Boltzmann equation in the hybrid HSE06 gives rhombohedral CsHf2V3O12 (space group R-3c) (temperature: 300) a mean lattice thermal conductivity at 300 K by the Boltzmann equation in HSE06 of 1.35 W/(m K), a lattice thermal conductivity in its worst direction at 300 K by the Boltzmann equation in HSE06 of 1.32 W/(m K), a ratio of the best direction's lattice thermal conductivity to the worst's at 300 K by the Boltzmann equation in HSE06 of 1.08, a mean width of the phonons, as a share of their frequency, at 300 K by the Boltzmann equation in HSE06 of 4.74 % and a share of the lattice thermal conductivity that is tunnelling between modes at 300 K by the Boltzmann equation in HSE06 of 36.33 %.

r²SCAN+U predicts that monoclinic Pb8Ti8O23 (space group Pm) has a net magnetic moment of 0.00 μB/atom.

r2SCAN meta-GGA gives orthorhombic TmAcSc2O6 (space group Pmc2_1) a bulk modulus of 169 GPa.

r2SCAN meta-GGA gives orthorhombic CaC7 (space group Cmmm) (spin-orbit: if heavy) a logarithmic mean energy of the phonons that couple in r2SCAN, with any correction for spin-orbit coupling of 26.8 meV, a London penetration depth without defects in r2SCAN, with any correction for spin-orbit coupling of 52 nm, a coherence length without defects in r2SCAN, with any correction for spin-orbit coupling of 27 nm, a spread of the superconducting gap over the Fermi surface in r2SCAN, with any correction for spin-orbit coupling of 67 %, a product of λ and the phonons' mean square energy in r2SCAN, with any correction for spin-orbit coupling of 5128 meV² and a depairing current density without defects of 141 MA/cm².

r²SCAN+rVV10 predicts that tetragonal ordered Ge0.75Si0.25S2 (space group P-42m) has a net magnetic moment of 0.00 μB/atom.

r2SCAN meta-GGA gives monoclinic Mg3P8 (space group C2) a calculated band gap of 0.99 eV.

an index that was given by hand gives tetragonal HgIn4P5 (space group I-4) (gap: HSE06) (remark: with an index that was given by hand) a mask's difference in best focus between two pitches of 6.4 nm, a thickness for an optical density of 3 at 193 nm of 50 nm, a contrast of the mask's dense lines of 95.0 %, a film's refractive index n at 193 nm of 1.85 and a film's extinction coefficient k at 193 nm of 2.13.

r2SCAN meta-GGA predicts that MgGeP2 (space group I-42d) (temperature: 300) has a lattice thermal conductivity in its best direction at 300 K by the Boltzmann equation in r2SCAN of 25.87 W/(m K), a mean lattice thermal conductivity with one isotope of each element at 300 K by the Boltzmann equation in r2SCAN of 25.00 W/(m K), a share of the heat-carrying phonons' scattering that is by four-phonon collisions at 300 K by the Boltzmann equation in r2SCAN of 6.4 %, a free path beyond which half of the heat is carried at 300 K by the Boltzmann equation in r2SCAN of 198.0 nm, a lattice thermal conductivity along a at 300 K by the Boltzmann equation in r2SCAN of 22.57 W/(m K) and a lattice thermal conductivity along b at 300 K by the Boltzmann equation in r2SCAN of 22.57 W/(m K).

r²SCAN+U+rVV10 predicts that CuTiF6 (space group P2/c) has a lowest optical vibration of 84 cm⁻¹.

HSE06, on the structure from r²SCAN gives monoclinic Ca2Ti3O8 (space group C2/m) an electronic permittivity in HSE06 of 4.07.

r2SCAN meta-GGA gives triclinic Pd5Au2O8 (space group P-1) a formation energy of -0.42 eV/atom.

r2SCAN meta-GGA predicts that orthorhombic NaGdTaNbO7 (space group Imma) has a density of 6.61 g/cm³, an energy above competing phases of 86 meV/atom and a cohesive energy of 6.67 eV/atom.

r2SCAN meta-GGA gives ScRh3O6 (space group R3) (temperature: 300, grain: 20) a lattice thermal conductivity along c at 300 K by the Boltzmann equation in r2SCAN of 30.01 W/(m K).

r2SCAN meta-GGA gives Cs4Pt3S5 (space group R-3c) a shear modulus of 7 GPa and a Young's modulus of 19 GPa.

r²SCAN+rVV10 gives cubic PtSiS (space group P2_13) (temperature: 300) a lattice thermal conductivity in its best direction at 300 K by the Boltzmann equation in r2SCAN of 45.03 W/(m K), a mean lattice thermal conductivity with one isotope of each element at 300 K by the Boltzmann equation in r2SCAN of 46.27 W/(m K), a share of the heat-carrying phonons' scattering that is by four-phonon collisions at 300 K by the Boltzmann equation in r2SCAN of 4.0 %, a free path beyond which half of the heat is carried at 300 K by the Boltzmann equation in r2SCAN of 268.4 nm, a lattice thermal conductivity along a at 300 K by the Boltzmann equation in r2SCAN of 45.03 W/(m K) and a lattice thermal conductivity along b at 300 K by the Boltzmann equation in r2SCAN of 45.03 W/(m K).

r²SCAN+rVV10 gives rhombohedral ordered Sb2Te0.5Se2.5 (space group R-3m) a density of 5.97 g/cm³ and a cohesive energy of 2.95 eV/atom.

r2SCAN meta-GGA predicts that NiSc6N4 (space group I4/mmm) has a resistivity at 300 K of a square wire 8 nm wide in r2SCAN of 26.1 μΩ cm.

perturbation theory (r²SCAN) predicts that monoclinic BiRuTe (space group P2_1/c) (temperature: 600, bands: hse06, carriers: holes, doping: 19) has an electronic permittivity, as AMSET was given it of 25.3.

HSE06 hybrid DFT gives orthorhombic AcBiO4 (space group Cmc2_1) a formation energy of -1.96 eV/atom.

HSE06 hybrid DFT gives In3O3F2 (space group C2/m) a calculated least direct gap of 3.13 eV, a density of 5.28 g/cm³ and an energy above competing phases of 96 meV/atom.

HSE06 hybrid DFT gives cubic ordered In0.25Ga0.75Sb (space group P-43m) a calculated least direct gap of 0.53 eV and a calculated band gap with spin-orbit coupling of 0.28 eV. In experiments on In0.25Ga0.75Sb (alloy, F-43m), the band gap is 0.5 eV (polycrystal, 300 K, electrical and optical).

HSE06 hybrid DFT predicts that SrPt4As6 (space group C2/c) has a formation energy of -0.82 eV/atom.

r2SCAN meta-GGA gives HoBO3 (space group R-3c) a shear modulus of 63 GPa and a Young's modulus of 168 GPa.

HSE06 hybrid DFT gives Na2ZnPbSn4 (space group P1) a calculated band gap of 0.53 eV.